Relaxed structures from a DFT study of a recoiling Ga atom in InGaAs2; CuAu-ordered zinc blende structure, bonded to 4 As, 144-atom cell at 0 K, 51° from pointing at a bonded neighbour, on a line that passes 1.9 Å from the As atom 4.5 Å ahead

They can include metastable forms, forms that only their symmetry keeps from distorting, and reference structures, such as a clean host or a free molecule. Many lattices were held, and may come from another functional. Learned potentials proposed many of the starting structures, and made any amorphous part.

A supercell after a recoil (72 As, 36 Ga and 36 In atoms), relaxed in r2SCAN:
144
Lattice="12.4592 0 11.8422 0 12.4592 11.8422 -12.4592 0 11.8422" pbc="T T T"
As 2.17 0.119 4.344
As -2.028 0.103 4.359
In 4.365 0.059 5.833
In -4.119 0.079 5.942
In 0.092 0.075 5.91
In 0.097 4.204 5.893
As -4.099 2.14 7.546
As 0.066 2.141 7.514
As 4.225 2.142 7.454
As 0.064 6.28 7.5
Ga 2.175 2.114 8.831
Ga 6.286 2.131 8.825
Ga 2.152 6.282 8.836
Ga -6.169 2.13 8.939
Ga -2.004 2.118 8.885
Ga -2.014 6.267 8.852
As -10.27 0.048 10.237
As 2.139 0.065 10.244
As 6.281 0.062 10.219
As 10.404 0.052 10.207
As -2.066 4.216 10.238
As 2.173 4.209 10.206
As 6.298 4.201 10.219
As -2.073 8.357 10.209
As 2.189 8.362 10.209
As -6.161 0.068 10.309
As -2.034 0.065 10.273
As -6.179 4.192 10.307
In 0.06 4.074 11.715
In 0.057 8.36 11.677
In 4.22 0.037 11.83
In 0.06 0.07 11.842
In 8.342 0.079 11.823
In 4.235 4.181 11.82
In -8.245 0.21 11.93
In -4.078 0.172 11.945
In -8.26 4.095 11.944
In -4.094 4.059 11.928
In -4.116 8.326 11.854
As 4.228 2.118 13.429
As 8.349 2.142 13.431
As -4.163 6.25 13.422
As 4.261 6.273 13.403
As 0.053 10.461 13.447
As 0.076 2.15 13.465
As 0.062 6.266 13.452
As -8.054 2.14 13.632
As -4.281 2.126 13.631
Ga -2.104 2.11 14.699
Ga -10.233 2.154 14.697
Ga 2.166 2.108 14.793
Ga 6.287 2.132 14.802
Ga 10.412 2.152 14.793
Ga -2.152 6.145 14.804
Ga 2.256 6.162 14.802
Ga 6.311 6.254 14.814
Ga 0.069 8.369 14.804
Ga -2.138 10.555 14.802
Ga 2.271 10.572 14.803
Ga -6.192 6.195 14.913
As -6.162 0.244 15.974
As -6.176 4.017 15.979
As 6.276 8.345 16.14
As -6.152 8.378 16.142
As 2.131 0.049 16.17
As -2.039 0.069 16.154
As 6.277 0.071 16.177
As -2.053 4.139 16.189
As -10.299 4.193 16.154
As 2.145 4.157 16.203
As 6.301 4.191 16.177
As 10.448 4.212 16.169
As -2.035 8.364 16.155
As 2.161 8.352 16.161
In -4.209 0.043 17.663
In 0.025 0.055 17.736
In -8.13 4.226 17.663
In -4.247 4.207 17.683
In 4.197 0.059 17.776
In 0.024 4.186 17.753
In 4.238 4.183 17.785
In 8.382 4.2 17.775
In -8.232 8.364 17.764
In 8.355 8.359 17.765
In -4.229 8.365 17.894
In 0.063 8.357 17.932
In 4.359 8.363 17.897
As -4.11 2.123 19.299
As -8.236 6.269 19.333
As 8.355 10.456 19.332
As 0.053 2.118 19.356
As 4.22 2.122 19.387
As -4.087 6.237 19.369
As 0.057 6.226 19.401
As 4.211 6.246 19.4
As 8.354 6.281 19.363
As -8.236 10.44 19.366
As -4.093 10.477 19.401
As 0.061 10.492 19.398
As 4.205 10.492 19.37
Ga -2.058 2.143 20.672
Ga 2.126 2.143 20.727
Ga -6.182 6.296 20.723
Ga 6.301 10.427 20.723
Ga 10.427 10.438 20.678
Ga -10.328 10.454 20.695
Ga 6.304 6.244 20.776
Ga -2.036 6.288 20.754
Ga 2.139 6.27 20.772
Ga 2.151 10.433 20.755
Ga -6.185 10.477 20.777
Ga -2.02 10.453 20.77
As -2.02 4.195 22.083
As 2.154 4.198 22.116
As -6.16 8.368 22.093
As -2.018 8.365 22.106
As 2.139 8.357 22.109
As 6.278 8.354 22.091
In 0.06 0.2 23.552
In -4.098 4.22 23.672
In 0.056 4.196 23.683
In 4.218 8.325 23.714
In -8.227 8.393 23.696
In -4.096 8.394 23.712
In 0.059 8.361 23.704
As 8.314 10.446 25.245
As 0.044 2.118 25.309
As -4.089 6.287 25.279
As 0.062 6.274 25.29
As 4.228 6.262 25.297
As 0.057 10.45 25.289
As 4.209 10.432 25.281
As -8.182 10.472 25.261
As -4.107 10.459 25.293
Ga -2.015 6.285 26.646
Ga 2.158 6.263 26.645
Ga 2.135 10.436 26.644
Ga -2.037 10.459 26.645
Ga -6.146 10.525 26.75
Ga 6.267 10.468 26.657
As -2.027 8.364 28.001
As 2.148 8.358 28.002
In 0.06 8.357 29.587
As 0.055 10.437 31.184
